Task: estimate the PBE result for Ga8PAs7 (space group Pm).
Answer: mean atomic volume 23 Å^3/atom

Q: What does PBEsol give for LuYSi2O7 (space group C2) (+2.25% [010] uniaxial strain)?
A: The mean atomic volume is 13 Å^3/atom.